DFT results

BeZn3Se4 [R3m], (11-20) surface, 3.9 Å film; HISS; electron affinity: 2.80 eV
Ni3Sn-type UPt<sub>3</sub> (0001) surface, 9.9 Å film; PET-OMat-S (machine-learned potential); surface energy γ: 1.20 J m⁻²